* GaPb7S4Te4 (Cm), close pair: GAM (remark: doubtful: it includes the strain energy of another functional's geometry) pair interaction energy E_int (negative values indicate attraction) -0.159 eV
* In3NPSb (Cm), neutral Sb-site vacancy (site 1 of 2), supercell size: 36 atoms, reference: pure elements: PBEsol ΔEf 0.3 eV
* Ta2WMo2 (Fmm2), neutral Ta-site vacancy (next to 4 Mo and 4 Ta), supercell size: 35 atoms, reference: pure elements: BEEF-vdW (remark: doubtful: it includes the strain energy of another functional's geometry) ΔEf 3.6 eV
* InAlSb2(11-20) (R3m), t_film = 6.7 Å: r2SCAN average nearest-neighbor distance ⟨dNN⟩ 2.709 Å, film thickness (nucleus to nucleus) 5.193 Å, minimum interatomic distance 2.657 Å
* BaMnFeP2, (100) film, about 8 Å thick, with V for the outermost Mn: PBEsol vacuum work function 3.8 eV
* Cs2RbFeF6(110) (Fm-3m), t_film = 6.5 Å: r2SCAN+rVV10 maximum local spin moment 4.125 μB
* InGa3Al2N6(100) (C2), t_film = 4.8 Å: HSE06 average nearest-neighbor distance ⟨dNN⟩ 1.848 Å, film thickness (nucleus to nucleus) 3.462 Å, minimum interatomic distance 1.790 Å
* Sc3CP(110) (Cmcm), t_film = 13.3 Å: PBEsol N(E) within ~0.2 eV of EF 0.923 states/eV per atom
* Zr2Co2Al(010) (Immm), t_film = 15.6 Å: HISS vacuum work function 3.8 eV
* TaNbInC (P-6m2), neutral interstitial Ta, supercell size: 32 atoms: PBEsol N(E) within ~0.4 eV of EF 0.418 states/eV per atom
* MnNi6Zn (P-6m2), neutral O interstitial defect, supercell size: 24 atoms: PBEsol+DMFT maximum long-time d-shell magnetic moment in the paramagnetic phase 3.425 μB, maximum equal-time d-shell moment 3.602 μB
* Pb3Sn2Se2Te3 (R3m): r2SCAN V/N 32 Å^3/atom
* gamma-MoC (P-6m2), Cr substituting for Mo, 1 in 18: SOGGA N(E) within ~0.4 eV of EF 0.245 states/eV per atom
* PdNi2B(001) (Cmcm), t_film = 6.6 Å: PBEsol surface energy per unit area 2.3 J m⁻²
* Ac2S2Te(11-20) (P-3m1), t_film = 4.8 Å: PBEsol E_vac − E_VBM 4.6 eV
* Ca3Au2Zn9 (C2/m), neutral Zn vacancy (9-fold site), 28-atom cell: r2SCAN average outward breathing displacement of the defect's nearest neighbours -0.038 Å, largest displacement magnitude among host-lattice atoms 0.284 Å
* Fe2Pt2Ni5(001) (C2/m), t_film = 6.2 Å: PBEsol N(E) within ~0.2 eV of EF 1.060 states/eV per atom, spin polarization near the Fermi level -66.86 %, maximum local spin moment 2.932 μB
* LaHCl2 (R3m), neutral La vacancy, 28-atom cell: rVV10 total spin moment ms of the cell 1 μB
* In5AlAsSb5 (Cm), neutral Sb vacancy (site 3 of 5), 36-atom cell, from the pure elements: PBEsol (remark: doubtful) ΔEf 2.6 eV
* elemental silver (Im-3m): r2SCAN N(E) within ~0.4 eV of EF 0.288 states/eV per atom
* SiSn (Fmmm): rev-vdW-DF2 (remark: doubtful: it includes the strain energy of another functional's geometry) E_f 0.3 eV/atom
* Y5C (R-3m), neutral Y-site vacancy (site 3 of 3), Y-rich environment, 24 atoms per supercell: PBEsol ΔEf 2.0 eV
* Ca3LaAl8 (R3m), neutral Ca vacancy (next to 12 Al, 1 Ca and 3 La), 48-atom cell, from the pure elements: PBEsol ΔEf 2.0 eV
* Cs4KRb3Cd8Sb4As4 (P1): HSE06 E_f -0.5 eV/atom
* Mg2Ga2Al3 (C2/m), (100) surface, 14.2 Å film: mBEEF N(E) within ~0.2 eV of EF 0.353 states/eV per atom
* Rh2AsBi(010) (P2_1/c), t_film = 9.8 Å: r2SCAN vacuum work function 4.6 eV
* MgMoN2 (P63/mmc), Zn substituting for Mo, 1 in 8: HSE06 (remark: doubtful: the moment doesn't fit the electron count, so bands are partly filled on this k-mesh) computed electronic gap between occupied and empty levels 0.000 eV, total spin moment ms of the cell 1.784 μB, maximum local spin moment 0.474 μB
* Ga2Al4AsSb5 (P3m1), Mg on the Al site (site 2 of 4), substituted fraction x = 1/16: SevenNet-l3i5 (machine-learned potential) substitution energy E_sub -0.1 eV
* Hf3AlN (Cmcm), Ru on the Hf site (15-fold site), substituted fraction x = 1/18: AM05 N(E) within ~0.4 eV of EF 0.509 states/eV per atom
* kesterite CZGS (I-4), Ni on the Ge site, substituted fraction x = 1/5: r2SCAN+rVV10 total spin moment ms of the cell 2 μB, maximum local spin moment 1.255 μB
* Mo5Ag (C2/m): PBEsol B0 250 GPa
* Sr3MnN3(0001) (P6_3/m), t_film = 10.4 Å: PBEsol net magnetic moment μ 0.1 Bohr magnetons per atom